formula, symmetry, system, method, remark, result
α-Al2O3, R-3c, "(Cl_{O}–N_{O}) defect complex, in its lowest form at each charge", DD-r²SCAN, the supercell may bias an open shell's anisotropy; not checked against measurements, "lowest principal value of the elastic dipole tensor for q = +1, EF = E_VBM (positive = expansive) 16.3 eV; elastic dipole tensor, middle principal component, q = +1, EF at VBM, positive if the defect expands the lattice 20.2 eV; highest principal component of the elastic dipole tensor, P_max (charge state +1, Fermi level at the valence band maximum, positive for expansion of the host) 33.2 eV"
4H-SiC, -, "(Al_{Si}–F_{C}) defect complex, in its lowest form at each charge", HSE06, not checked against measurements, "lowest principal value of the elastic dipole tensor for q = +2, EF = E_VBM (positive = expansive) 4.8 eV; elastic dipole tensor, middle principal component, q = +2, EF at VBM, positive if the defect expands the lattice 10.0 eV; highest principal component of the elastic dipole tensor, P_max (charge state +2, Fermi level at the valence band maximum, positive for expansion of the host) 13.8 eV"
HfZrO4, Pc, "(Mg_{Hf}–Sr_{Hf}) defect complex, an ordered alloy, in its lowest form at each charge", DD-r²SCAN, not checked against measurements, "P_min (q = 0), lowest principal value of the elastic dipole tensor Pij (P > 0 for expansion) 5.8 eV; second-largest principal component of the elastic dipole tensor for charge state 0 (positive if the defect expands the lattice) 16.8 eV; maximum eigenvalue of the elastic dipole tensor Pij for q = 0 (positive = expansive) 27.0 eV"
monoclinic ZrO2, -, "(C_{O}–Sc_{Zr}) defect complex, in its lowest form at each charge", DD-r²SCAN, the supercell may bias an open shell's anisotropy; not checked against measurements, "lowest principal value of the elastic dipole tensor for q = +1, EF = E_VBM (positive = expansive) -0.5 eV; elastic dipole tensor, middle principal component, q = +1, EF at VBM, positive if the defect expands the lattice 2.4 eV; highest principal component of the elastic dipole tensor, P_max (charge state +1, Fermi level at the valence band maximum, positive for expansion of the host) 8.0 eV"
ZnO, -, "Pt_{i}, in the lowest form on its migration path", HSE06, a rival form or path lies close; not checked against measurements, "P_min (q = 0), lowest principal value of the elastic dipole tensor Pij (P > 0 for expansion) 13.9 eV; second-largest principal component of the elastic dipole tensor for charge state 0 (positive if the defect expands the lattice) 19.2 eV; maximum eigenvalue of the elastic dipole tensor Pij for q = 0 (positive = expansive) 21.8 eV"
α-BeO, -, "W_{i}, in the lowest form on its migration path", DD-r²SCAN, a rival form or path lies close; the supercell may bias an open shell's anisotropy; not checked against measurements, "lowest principal value of the elastic dipole tensor for q = +2, EF = E_VBM (positive = expansive) 25.5 eV; elastic dipole tensor, middle principal component, q = +2, EF at VBM, positive if the defect expands the lattice 35.2 eV; highest principal component of the elastic dipole tensor, P_max (charge state +2, Fermi level at the valence band maximum, positive for expansion of the host) 37.8 eV"
β-Ga2O3, C2/m, "(S_{O}–Zn_{Ga}) defect complex, in its lowest form at each charge", r2SCAN, not checked against measurements, "lowest principal value of the elastic dipole tensor for q = +1, EF = E_VBM (positive = expansive) 5.8 eV; elastic dipole tensor, middle principal component, q = +1, EF at VBM, positive if the defect expands the lattice 17.4 eV; highest principal component of the elastic dipole tensor, P_max (charge state +1, Fermi level at the valence band maximum, positive for expansion of the host) 20.4 eV"
Ge, -, "(C_{Ge}–S_{Ge}) defect complex, in its lowest form at each charge", HSE06, -, "lowest principal value of the elastic dipole tensor for q = +1, EF = E_VBM (positive = expansive) -14.0 eV; elastic dipole tensor, middle principal component, q = +1, EF at VBM, positive if the defect expands the lattice -14.0 eV; highest principal component of the elastic dipole tensor, P_max (charge state +1, Fermi level at the valence band maximum, positive for expansion of the host) 4.9 eV"
bcc Ta, -, "(Re_{Ta}–V_{Ta}) defect complex, in the lowest form on its migration path", r2SCAN, the same calculation in PBEsol missed its lab check, "lowest principal elastic dipole moment (positive sign: defect expands the lattice) -15.9 eV; middle principal value of the elastic dipole tensor Pij (positive = expands the crystal) -14.9 eV; P1 (elastic dipole principal values ordered P1 ≥ P2 ≥ P3, positive for dilatation of the crystal) -14.9 eV"
c-In2O3, -, "(Mo_{In}–V_{In}) defect complex, in its lowest form at each charge", DD-r²SCAN, not checked against measurements, "P_min (q = 0), lowest principal value of the elastic dipole tensor Pij (P > 0 for expansion) -3.3 eV; second-largest principal component of the elastic dipole tensor for charge state 0 (positive if the defect expands the lattice) 0.2 eV; maximum eigenvalue of the elastic dipole tensor Pij for q = 0 (positive = expansive) 2.3 eV"
zinc-blende AlAs, F-43m, "Si on Al's site next to a vacancy of Al, in its lowest form at each charge", DD-r²SCAN, not checked against measurements, "lowest principal value of the elastic dipole tensor for q = -2, EF = E_VBM (positive = expansive) -7.6 eV; elastic dipole tensor, middle principal component, q = -2, EF at VBM, positive if the defect expands the lattice -7.1 eV; highest principal component of the elastic dipole tensor, P_max (charge state -2, Fermi level at the valence band maximum, positive for expansion of the host) -6.3 eV"
sinoite (Si2N2O), -, "(Al_{Si}–B_{Si}) defect complex, in its lowest form at each charge", DD-r²SCAN, the supercell may bias an open shell's anisotropy; not checked against measurements, "lowest principal value of the elastic dipole tensor for q = +1, EF = E_VBM (positive = expansive) -8.9 eV; elastic dipole tensor, middle principal component, q = +1, EF at VBM, positive if the defect expands the lattice -4.7 eV; highest principal component of the elastic dipole tensor, P_max (charge state +1, Fermi level at the valence band maximum, positive for expansion of the host) 0.7 eV"
rutile SnO2, P4_2/mnm, "(Nb_{Sn}–Zn_{Sn}) defect complex, in its lowest form at each charge", DD-r²SCAN, the supercell may bias an open shell's anisotropy; not checked against measurements, "lowest principal value of the elastic dipole tensor for q = +1, EF = E_VBM (positive = expansive) 0.0 eV; elastic dipole tensor, middle principal component, q = +1, EF at VBM, positive if the defect expands the lattice 0.5 eV; highest principal component of the elastic dipole tensor, P_max (charge state +1, Fermi level at the valence band maximum, positive for expansion of the host) 4.5 eV"
HfO2, Pca2_1, "(La_{Hf}–Mg_{Hf}) defect complex, in its lowest form at each charge", HSE06, not checked against measurements, "lowest principal value of the elastic dipole tensor for q = -1, EF = E_VBM (positive = expansive) 9.3 eV; elastic dipole tensor, middle principal component, q = -1, EF at VBM, positive if the defect expands the lattice 18.3 eV; highest principal component of the elastic dipole tensor, P_max (charge state -1, Fermi level at the valence band maximum, positive for expansion of the host) 22.3 eV"
GaN, -, "(Be_{Ga}–Cd_{Ga}) defect complex, in its lowest form at each charge", DD-r²SCAN, the pair may not be bound; not checked against measurements, "lowest principal value of the elastic dipole tensor for q = -2, EF = E_VBM (positive = expansive) 1.0 eV; elastic dipole tensor, middle principal component, q = -2, EF at VBM, positive if the defect expands the lattice 2.0 eV; highest principal component of the elastic dipole tensor, P_max (charge state -2, Fermi level at the valence band maximum, positive for expansion of the host) 6.7 eV"
AlN, -, "(Mg_{Al}–Zn_{Al}) defect complex, in its lowest form at each charge", r2SCAN, the spin is unsure; not checked against measurements, "lowest principal value of the elastic dipole tensor for q = +1, EF = E_VBM (positive = expansive) 9.1 eV; elastic dipole tensor, middle principal component, q = +1, EF at VBM, positive if the defect expands the lattice 10.7 eV; highest principal component of the elastic dipole tensor, P_max (charge state +1, Fermi level at the valence band maximum, positive for expansion of the host) 12.7 eV"
anatase TiO2, I4_1/amd, "Br_{i}, in the lowest form on its migration path", PBEsol, not checked against measurements, "lowest principal value of the elastic dipole tensor for q = -1, EF = E_VBM (positive = expansive) 10.6 eV; elastic dipole tensor, middle principal component, q = -1, EF at VBM, positive if the defect expands the lattice 23.3 eV; highest principal component of the elastic dipole tensor, P_max (charge state -1, Fermi level at the valence band maximum, positive for expansion of the host) 25.4 eV"
zinc-blende InP, F-43m, "Be on In's site next to N on P's site, in its lowest form at each charge", HSE06, the pair may not be bound, "lowest principal value of the elastic dipole tensor for q = -1, EF = E_VBM (positive = expansive) -24.2 eV; elastic dipole tensor, middle principal component, q = -1, EF at VBM, positive if the defect expands the lattice -20.9 eV; highest principal component of the elastic dipole tensor, P_max (charge state -1, Fermi level at the valence band maximum, positive for expansion of the host) -20.9 eV"
GaP, -, "Zr_{Ga}, in its lowest form at each charge", HSE06, not checked against measurements, "P_min (q = 0), lowest principal value of the elastic dipole tensor Pij (P > 0 for expansion) 6.1 eV; second-largest principal component of the elastic dipole tensor for charge state 0 (positive if the defect expands the lattice) 6.1 eV; maximum eigenvalue of the elastic dipole tensor Pij for q = 0 (positive = expansive) 8.8 eV"
HfSiO4, I4_1/amd, "Mn_{i}, in the lowest form on its migration path", r2SCAN, the supercell may bias an open shell's anisotropy; not checked against measurements, "lowest principal value of the elastic dipole tensor for q = +3, EF = E_VBM (positive = expansive) 12.5 eV; elastic dipole tensor, middle principal component, q = +3, EF at VBM, positive if the defect expands the lattice 14.4 eV; highest principal component of the elastic dipole tensor, P_max (charge state +3, Fermi level at the valence band maximum, positive for expansion of the host) 21.8 eV"
C-type Y2O3, -, "(Ca_{Y}–V_{O}) defect complex, in its lowest form at each charge", DD-r²SCAN, not checked against measurements, "lowest principal value of the elastic dipole tensor for q = +1, EF = E_VBM (positive = expansive) 1.9 eV; elastic dipole tensor, middle principal component, q = +1, EF at VBM, positive if the defect expands the lattice 3.1 eV; highest principal component of the elastic dipole tensor, P_max (charge state +1, Fermi level at the valence band maximum, positive for expansion of the host) 5.1 eV"
Cu2O, Pn-3m, "(Cl_{O}–Cl_{O}) defect complex, in its lowest form at each charge", DD-r²SCAN, the supercell may bias an open shell's anisotropy; not checked against measurements, "lowest principal value of the elastic dipole tensor for q = -1, EF = E_VBM (positive = expansive) -9.8 eV; elastic dipole tensor, middle principal component, q = -1, EF at VBM, positive if the defect expands the lattice -5.4 eV; highest principal component of the elastic dipole tensor, P_max (charge state -1, Fermi level at the valence band maximum, positive for expansion of the host) -1.7 eV"
rutile GeO2, P4_2/mnm, "(Ga_{Ge}–Si_{Ge}) defect complex, in its lowest form at each charge", DD-r²SCAN, not checked against measurements, "lowest principal value of the elastic dipole tensor for q = -1, EF = E_VBM (positive = expansive) -4.4 eV; elastic dipole tensor, middle principal component, q = -1, EF at VBM, positive if the defect expands the lattice -3.7 eV; highest principal component of the elastic dipole tensor, P_max (charge state -1, Fermi level at the valence band maximum, positive for expansion of the host) 0.2 eV"
Si, -, "(Se_{Si}–Se_{Si}) defect complex, in its lowest form at each charge", HSE06, -, "lowest principal value of the elastic dipole tensor for q = +2, EF = E_VBM (positive = expansive) 1.6 eV; elastic dipole tensor, middle principal component, q = +2, EF at VBM, positive if the defect expands the lattice 1.6 eV; highest principal component of the elastic dipole tensor, P_max (charge state +2, Fermi level at the valence band maximum, positive for expansion of the host) 18.4 eV"
GaAs, -, "(Mg_{Ga}–O_{As}) defect complex, in its lowest form at each charge", DD-r²SCAN, -, "P_min (q = 0), lowest principal value of the elastic dipole tensor Pij (P > 0 for expansion) -9.0 eV; second-largest principal component of the elastic dipole tensor for charge state 0 (positive if the defect expands the lattice) -6.7 eV; maximum eigenvalue of the elastic dipole tensor Pij for q = 0 (positive = expansive) 1.2 eV"
cubic Sc2O3, Ia-3, "(Zr_{Sc}–H_{i}) defect complex, in its lowest form at each charge", r2SCAN, the pair may not be bound; not checked against measurements, "lowest principal value of the elastic dipole tensor for q = -2, EF = E_VBM (positive = expansive) 9.5 eV; elastic dipole tensor, middle principal component, q = -2, EF at VBM, positive if the defect expands the lattice 11.3 eV; highest principal component of the elastic dipole tensor, P_max (charge state -2, Fermi level at the valence band maximum, positive for expansion of the host) 13.7 eV"
hexagonal La2O3, -, "(Y_{La}–V_{O}) defect complex, in its lowest form at each charge", HSE06, the supercell may bias an open shell's anisotropy; not checked against measurements, "lowest principal value of the elastic dipole tensor for q = +1, EF = E_VBM (positive = expansive) -2.0 eV; elastic dipole tensor, middle principal component, q = +1, EF at VBM, positive if the defect expands the lattice -1.4 eV; highest principal component of the elastic dipole tensor, P_max (charge state +1, Fermi level at the valence band maximum, positive for expansion of the host) -1.1 eV"
CaF2, Fm-3m, "(Na_{Ca}–Na_{Ca}) defect complex, in its lowest form at each charge", r2SCAN, the spin is unsure; the supercell may bias an open shell's anisotropy; not checked against measurements, "lowest principal value of the elastic dipole tensor for q = +1, EF = E_VBM (positive = expansive) -6.4 eV; elastic dipole tensor, middle principal component, q = +1, EF at VBM, positive if the defect expands the lattice 6.6 eV; highest principal component of the elastic dipole tensor, P_max (charge state +1, Fermi level at the valence band maximum, positive for expansion of the host) 8.7 eV"
C, Fd-3m, "(Be_{C}–V_{C}) defect complex, in its lowest form at each charge", DD-r²SCAN, -, "P_min (q = 0), lowest principal value of the elastic dipole tensor Pij (P > 0 for expansion) -15.0 eV; second-largest principal component of the elastic dipole tensor for charge state 0 (positive if the defect expands the lattice) 9.6 eV; maximum eigenvalue of the elastic dipole tensor Pij for q = 0 (positive = expansive) 9.6 eV"
rhombohedral perovskite LaAlO3, -, "(Ca_{La}–V_{O}) defect complex, in its lowest form at each charge", r2SCAN, "rough, as the host's stress is far from linear; the supercell may bias an open shell's anisotropy; not checked against measurements", "P_min (q = 0), lowest principal value of the elastic dipole tensor Pij (P > 0 for expansion) -5.7 eV; second-largest principal component of the elastic dipole tensor for charge state 0 (positive if the defect expands the lattice) -3.6 eV; maximum eigenvalue of the elastic dipole tensor Pij for q = 0 (positive = expansive) -3.1 eV"
β-Si3N4, P63/m, "Si on N's site next to Si on N's site, in its lowest form at each charge", r2SCAN, not checked against measurements, "lowest principal value of the elastic dipole tensor for q = -2, EF = E_VBM (positive = expansive) 9.8 eV; elastic dipole tensor, middle principal component, q = -2, EF at VBM, positive if the defect expands the lattice 42.1 eV; highest principal component of the elastic dipole tensor, P_max (charge state -2, Fermi level at the valence band maximum, positive for expansion of the host) 57.3 eV"
rock-salt TaC, -, "F_{i}, in the lowest form on its migration path", RPBE, not checked against measurements, "lowest principal elastic dipole moment (positive sign: defect expands the lattice) 16.3 eV; middle principal value of the elastic dipole tensor Pij (positive = expands the crystal) 28.8 eV; P1 (elastic dipole principal values ordered P1 ≥ P2 ≥ P3, positive for dilatation of the crystal) 36.6 eV"